Formula; Space group; Method; Result
CmIr3P; I4mm, tetragonal; DFT-r2SCAN; "unscreened plasma energy of free electrons 3.44 eV; least unscreened plasma energy over polarisations 2.69 eV; lowest plasmon 17.23 eV; sunlight absorbed by an opaque piece 41 %; daylight through a 10 nm film 21 %; width of hyperbolic range 0.00 eV"
Nb2S2IBr; Imm2, orthorhombic; r2SCAN+rVV10; theoretical least direct gap with spin-orbit coupling 0.33 eV
Cs2Pb2I5Br; Amm2; r2SCAN+rVV10; "band centre from the valence band top (filled shells, I 5p) -1.72 eV; electrons per atom (filled shells, Br 4p) 5.5; band centre from the valence band top (filled shells, Br 4p) -2.30 eV"
La6N5F; C2/m, monoclinic; DFT-r2SCAN; "mean Bader charge (La) 1.69 e; mean Bader charge (N) -1.85 e; mean Bader charge (F) -0.89 e"
Ru3TaSi2; P4/mmm, tetragonal; DFT-r2SCAN; "shear modulus 100 GPa; Young's modulus 269 GPa; Poisson ratio 0.34; density 11.1 g/cm³; hydrostatic bulk modulus 277 GPa; universal anisotropy index 0.22"
VTlSbI6; P312, trigonal; r2SCAN+U+rVV10 shifted to the HSE06 gap; "refractive index at 589 nm (across c) 2.73; refractive index at 589 nm (along c) 2.66"
Sn2FeSc8; Immm, orthorhombic; DFT-r2SCAN; "sizes of spin moments (with spin-orbit coupling, Fe) 1.26 μB; net spin moment (with spin-orbit coupling) 4.51 μB per formula unit"
Al2ZnPt2NiZr3; Amm2, orthorhombic; DFT-r2SCAN; "nearest neighbours (Ni–Al) 2.45 Å; nearest neighbours (Ni–Zn) 2.53 Å; nearest neighbours (Pt–Al) 2.71 Å; nearest neighbours (Zr–Pt) 2.79 Å"